Calculated properties

| compound | symmetry | system | method | remark | result |
|---|---|---|---|---|---|
| amorphous oxide of In and Zn in the atomic ratio 1:5 | - | O atom (neighbours Zn at 1.97 Å (which has 4 O), In at 2.07 Å (5 O), Zn at 2.08 Å (5 O)), non-defective cell, melt-quench realization 6 | r2SCAN ΔSCF | not checked against measurements; a learned potential made the glass | O 1s core-level binding energy shift relative to the O average in the defect-free film -0.52 eV |
| non-crystalline In–Ga–Zn oxide with [In]:[Ga]:[Zn] = 1:1:4 | - | O atom (of a hydroxyl; neighbours Zn at 2.03 Å (which has 4 O), Zn at 2.04 Å (4 O), Zn at 2.14 Å (4 O); H at 0.985 Å; 0.98 Å from the defect) at interstitial H (charge -1; as a hydroxyl; nearest metals Zn at 2.5 Å, Zn at 2.5 Å, Zn at 2.5 Å, Zn at 2.8 Å and Ga at 3.2 Å) | HSE06 ΔSCF on r2SCAN geometries | a learned potential made the glass; it may ionize in a larger cell; metals trap two of the electrons, and in HSE06 such forms are almost never as stable as charge +1; without the cell's charged background, about 0.2 eV higher per unit of positive charge | O 1s core-level binding energy shift relative to the O average in the defect-free film 1.64 eV |
| GeO2/Ge(001) structure after nitridation | - | O atom (bonded to 1 P at 1.60 Å and 1 Ge at 1.75 Å with an angle of 141°; bonded to the added P; 3.5 Å into the amorphous GeO2 from the interface) at a Ge dangling bond (backed by three O) with P in place of the Ge (charge 0; 5.1 Å into the amorphous GeO2 from the interface) in a stack | HSE06 ΔSCF | atoms' shifts narrowly missed their lab check; one small model of the interface | O 1s core-level shift (CLS) referenced to the same atom in the defect-free cell 0.40 eV |
| A-lanthana | - | H_i–Si_La center, charge +2, atom: O with 1 H at 0.98 Å and 5 La at 2.61 to 2.82 Å, 1.0 Å from the defect | PBEsol ΔSCF on r2SCAN geometries | such values missed their lab check | oxygen 1s core-electron binding energy minus its value at the same site in the defect-free lattice 2.45 eV; O 1s XPS chemical shift vs. the mean of all oxygen sites in the defect-free crystal 2.20 eV |
| amorphous InGaZnO4 surface with OH at an areal density of 6.9 nm⁻² | - | O atom (in C3H7AlO; bonded to C and Al, and to Ga of the surface) of the adsorbed product of the step O-H* + O-AlMe(OiPr)* → (O)2Al(OiPr)* + CH4 (earlier: AlMe2(OiPr) monomer binds at O-H and loses Me as CH4), at a coverage of 0.86/nm² | PBEsol ΔSCF on r2SCAN+rVV10 geometries | not checked against measurements; one small patch, and a learned potential made the glass; the surface is metastable, as it has a lower form; the product may have lower forms | O 1s binding energy shift relative to O bonded to C and Al in gas-phase AlMe2(OiPr) 0.11 eV |
| HfO2 on InGaZnO4 (both amorphous) | - | O atom (bonded to 1 H at 0.97 Å, 1 Zn at 2.04 Å and 2 In at 2.12 to 2.32 Å; bonded to the added H; 5.4 Å into the amorphous InGaZnO4 from the interface) at interstitial H (charge +1; 5.8 Å into the amorphous InGaZnO4 from the interface) in a stack | r2SCAN ΔSCF on HSE06 geometries | atoms' shifts narrowly missed their lab check; one small model of the interface | O 1s core-level shift with respect to the mean binding energy in the interior of a-InGaZnO4 without the defect 2.11 eV |
| amorphous HfO2 with 6.7 OH per nm² | - | O atom (in C7H12HfNO; bonded to H and Hf, and to Hf of the surface) of the adsorbed product of the step O-Hf(C5H5)(NMe2)2* + H2O → O-Hf(C5H5)(NMe2)(OH)* + HNMe2 (earlier: HfCp(NMe2)3 binds at O-H and loses NMe2 as HNMe2), coverage 0.84 per nm² | r2SCAN ΔSCF on r2SCAN+rVV10 geometries | not checked against measurements; one small patch, and a learned potential made the glass; the product may have lower forms | oxygen 1s core-electron binding energy shift (ΔCEBE) from O bonded to 2 H in gaseous H2O -3.54 eV; initial-state O 1s chemical shift referenced to O bonded to 2 H atoms in the free H2O molecule -0.33 eV; O 1s BE shift due to final-state effects, referenced to O with 2 bonded H neighbors in H2O vapor -3.21 eV |
| HfO2/SiO2/Si(001) | - | added O atom (bonded to 2 Si at 1.62 Å with an angle of 162°; 3.5 Å into the Si from the Si/SiO2 interface at the channel's upper face) at interstitial O (charge 0; 3.5 Å into the Si from the Si/SiO2 interface at the channel's upper face) in a stack | HSE06 ΔSCF | atoms' shifts narrowly missed their lab check; one small model of the interface; includes this model's interface dipole | O 1s XPS chemical shift from the mean line inside the amorphous SiO2 on the top face of the channel in the defect-free stack -1.46 eV |
| amorphous In-Ga-Zn oxide (In:Ga:Zn = 10:1:1) | - | O atom (neighbours In at 2.05 Å (which has 5 O), In at 2.09 Å (5 O), In at 2.18 Å (5 O); 2.56 Å from the defect) at an O vacancy holding one H (charge +1; as H on metal; the missing O was bonded to 3 In and 1 Ga; nearest metals Ga at 1.8 Å, In at 2.2 Å, In at 2.5 Å, In at 2.8 Å and In at 3.6 Å) | HSE06 ΔSCF on r2SCAN geometries | not checked against measurements; a learned potential made the glass; the structure isn't a minimum in HSE06; without the cell's charged background, about 0.2 eV higher per unit of positive charge | O 1s core-level binding energy shift relative to the O average in the defect-free film 0.06 eV |
| alpha-Al2O3 | R-3c | Mg on Al's site next to Si on Al's site, charge 0, atom: O with 1 Si at 1.84 Å, 2 Al at 1.84 to 1.89 Å and 1 Mg at 2.11 Å, 1.8 Å from the defect | r2SCAN ΔSCF | such values missed their lab check | ΔBE(O 1s) vs. defect-free bulk 0.12 eV; O 1s BE shift due to initial-state effects, relative to the perfect lattice 0.14 eV; screening contribution to the O 1s binding-energy shift with respect to the pristine crystal -0.02 eV |
| amorphous In-Ga-Zn oxide (In:Ga:Zn = 1:2:1) | - | O atom (of those within 4 Å) whose 1s level changes most at an O vacancy holding one H (charge +1) | r2SCAN ΔSCF | not checked against measurements; a learned potential made the glass; without the cell's charged background, about 0.2 eV higher per unit of positive charge; some sites include a lasting rearrangement of the glass | site-averaged O 1s CLS (24 sites, site BE minus mean O BE in the defect-free film) 0.24 eV; O 1s BE shift vs. the defect-free film's O mean (lowest of 24 sites) -0.92 eV; O 1s core-level shift (CLS) from the mean O 1s BE of the defect-free film, maximum across 24 sites 1.13 eV; average O 1s BE shift for the 5 sites with 2 Ga and 1 Zn nearest neighbors (vs. the O mean in the defect-free film) 0.29 eV; average O 1s BE shift for the 3 sites with 2 In and 1 Ga nearest neighbors (vs. the O mean in the defect-free film) 0.09 eV; mean O 1s core-level binding-energy shift over the 3 sites bonded to 1 In, 1 Ga and 1 Zn (relative to the O mean in the defect-free film) 0.26 eV |
| amorphous oxide of Ga and Zn in the atomic ratio 2:1 | - | O atom (of a hydroxyl; neighbours Ga at 1.88 Å (which has 4 O), Zn at 2.02 Å (4 O); H at 0.980 Å; 0.98 Å from the defect) at interstitial H (charge +1; as a hydroxyl; nearest metals Ga at 2.4 Å, Zn at 2.4 Å, Ga at 2.6 Å, Ga at 3.1 Å and Ga at 3.3 Å) | HSE06 ΔSCF on r2SCAN geometries | a learned potential made the glass; without the cell's charged background, about 0.2 eV higher per unit of positive charge | O 1s core-level binding energy shift relative to the O average in the defect-free film 1.60 eV |
| amorphous HfO2 on amorphous InGaZn4O7 | - | O atom (bonded to 1 H at 1.00 Å and 2 Hf at 2.07 to 2.21 Å; bonded to the added H; 2.2 Å into the amorphous HfO2 from the interface) at an O vacancy with added 2 H (charge +4; 1.8 Å into the amorphous HfO2 from the interface) in a stack | PBEsol ΔSCF on HSE06 geometries | atoms' shifts narrowly missed their lab check; one small model of the interface; includes a wider rearrangement of the stack; the passivant doesn't stay bonded at the defect | O 1s core-level shift (CLS) referenced to the same atom in the defect-free cell 2.09 eV; ΔEB^initial(O 1s) vs. the same atom without the defect 1.31 eV; O 1s ΔBE, final-state part (with defect minus without, same atom) 0.78 eV |
| SiO2 on InGaZnO4 (both amorphous) | - | O atom (bonded to 1 O at 1.44 Å and 2 Ga at 1.93 to 2.11 Å; 4.2 Å from the defect's centre; 5.7 Å into the amorphous InGaZnO4 from the other interface) at interstitial O (charge 0; 6.2 Å into the amorphous InGaZnO4 from the interface) in a stack | HSE06 ΔSCF | atoms' shifts narrowly missed their lab check; one small model of the interface; includes a wider rearrangement of the stack; atoms move off their sites | O 1s core-level shift with respect to the mean binding energy in the interior of a-InGaZnO4 without the defect 2.05 eV |
| bare Ta(110) | - | O atom (bonded to 3 Ta of the surface; one of 2 alike) of reacted O2 (split into 2 × O (on Ta)), coverage 0.81 per nm² | RPBE ΔSCF on r2SCAN+rVV10 geometries | not checked against measurements; other products may be lower | shift in O 1s core ionisation energy (binding energy plus adsorbate-free surface work function) relative to oxygen attached to 2 H in H2O gas -4.62 eV |
| monolayer WS2 capped with amorphous HfO2 | - | O atom (bonded to 1 H at 0.96 Å and 2 Hf at 2.09 to 2.26 Å; bonded to the added H; 1.3 Å into the amorphous HfO2 from the interface) at interstitial H (charge +1; 0.5 Å into the amorphous HfO2 from the interface) in a stack | r2SCAN ΔSCF on HSE06+D3(BJ) geometries | atoms' shifts narrowly missed their lab check; one small model of the interface | O 1s core-level shift (CLS) referenced to the same atom in the defect-free cell 2.37 eV |